Compound	Symmetry	System	Theory	Remark	Formation energy [eV]
SrMg$_{8}$Zn$_{4}$	I4/mmm, No. 139	neutral $\mathrm{N_{i}}$ defect, 52-atom supercell, elemental reference states	vdW-DF2	doubtful: it includes the strain energy of another functional's geometry	-1.85
Zr$_{8}$Ge$_{2}$C$_{3}$N$_{3}$	P$\bar{3}$m1, No. 164	neutral $\mathrm{V_{Zr}}$ defect (next to 6 N), 48-atom supercell, elemental reference states	optB86b-vdW	doubtful: it includes the strain energy of another functional's geometry	3.72
LaY3O6	R3	neutral Y vacancy (site 1 of 3), 30-atom cell, from the pure elements	DFT (PBEsol)	-	13.41
Ta$_{4}$CoSi	P4/mcc, No. 124	neutral $\mathrm{V_{Ta}}$ defect, 24-atom supercell, elemental reference states	DFT (PBEsol)	-	3.80
Sr2Pt4NiGe3	P-4m2	neutral Ni-on-Pt antisite (site 3 of 3), 30-atom cell, from the pure elements	DFT (PBEsol)	-	0.76
ZrIn$_{3}$	I4/mmm, No. 139	neutral $\mathrm{V_{Zr}}$ defect, supercell of 36 atoms, under indium-rich conditions	DFT (PBEsol)	-	0.55
Sc5Co2Te	Fmmm	neutral Sc-on-Co antisite, 32-atom cell, from the pure elements	HSE06 hybrid DFT	doubtful: it includes the strain energy of another functional's geometry	1.42
Cd$_{6}$HgS$_{5}$Se$_{2}$	R3m, No. 160	neutral $\mathrm{V_{S}}$ defect (site 4 of 5), 42-atom supercell, elemental reference states	HSE06 hybrid DFT	doubtful: it includes the strain energy of another functional's geometry	3.11
Ta$_{6}$W$_{5}$Ru	Immm, No. 71	neutral $\mathrm{V_{W}}$ defect (site 1 of 3), 24-atom supercell, elemental reference states	HSE06 hybrid DFT	doubtful: it includes the strain energy of another functional's geometry	3.13
Mg$_{2}$Cu$_{5}$Ga$_{4}$	Fmmm, No. 69	neutral $\mathrm{V_{Cu}}$ defect (site 3 of 3), 33-atom supercell, elemental reference states	SOGGA	doubtful: it includes the strain energy of another functional's geometry	0.79
Ta$_{4}$W$_{3}$	I4/mmm, No. 139	neutral $\mathrm{V_{W}}$ defect (next to 8 Ta), supercell of 35 atoms, under tungsten-rich conditions	PET-MAD-S 1.6 (machine-learned potential)	-	2.48
CaMg$_{4}$Au$_{2}$	P4$_{2}$/mnm, No. 136	neutral $\mathrm{V_{Mg}}$ defect, 28-atom supercell, elemental reference states	HSE06 hybrid DFT	doubtful: it includes the strain energy of another functional's geometry	1.23
Mg$_{14}$InBi	P4/mmm, No. 123	neutral $\mathrm{In_{Mg}}$ defect (site 3 of 5), 32-atom supercell, elemental reference states	SCAN	doubtful: it includes the strain energy of another functional's geometry	-0.09
BaCa3Pd	Pm-3m	neutral Ba vacancy, 40-atom cell, from the pure elements	HSE06 hybrid DFT	doubtful: it includes the strain energy of another functional's geometry	0.87
ordered Sn$_{0.5}$Ge$_{0.5}$Se	Cm, No. 8	neutral $\mathrm{V_{Se}}$ defect (site 3 of 8), 48-atom supercell, elemental reference states	HSE06 hybrid DFT	doubtful: it includes the strain energy of another functional's geometry	2.12
Cr$_{4}$InGeC$_{2}$	P$\bar{6}$m2, No. 187	neutral $\mathrm{V_{Ge}}$ defect, 32-atom supercell, elemental reference states	r2SCAN meta-GGA	doubtful	-0.67
MgScAu2	P63/mmc	neutral Mg-on-Sc antisite, 32-atom cell, from the pure elements	PET-OMAD-S (machine-learned potential)	-	0.88
CaCr2HfO6	R3	neutral Cr vacancy (site 2 of 2), 40-atom cell, from the pure elements	DFT (PBEsol)	-	3.48
TiTa$_{2}$AlC$_{2}$	P6$_{3}$/mmc, No. 194	neutral $\mathrm{V_{C}}$ defect, 48-atom supercell, elemental reference states	MACE-MPA-0 (machine-learned potential)	-	2.15
CoCuIn2	P6/mmm	neutral Cu-on-In antisite (next to 6 Co), 36-atom cell, from the pure elements	r2SCAN+rVV10	-	1.52
VCo$_{5}$Zn$_{2}$	I4/mmm, No. 139	neutral $\mathrm{v_{Co}}$ defect (next to 6 Co, 2 V and 4 Zn), 32-atom supercell, elemental reference states	DFT (PBEsol)	-	1.68
HfTa2VC3	R3m	neutral Ta vacancy (site 1 of 2), 28-atom cell, from the pure elements	MS1	doubtful: it includes the strain energy of another functional's geometry	3.87
ordered In$_{0.875}$Al$_{0.125}$P$_{0.5}$As$_{0.5}$	Cmm2, No. 35	neutral $\mathrm{P_{As}}$ defect (next to 4 In), 32-atom supercell, elemental reference states	HSE06 hybrid DFT	doubtful: it includes the strain energy of another functional's geometry	0.03
YRhInGa$_{4}$	P4/mmm, No. 123	neutral $\mathrm{In_{Rh}}$ defect, 28-atom supercell, elemental reference states	PET-OMat-S (machine-learned potential)	-	2.87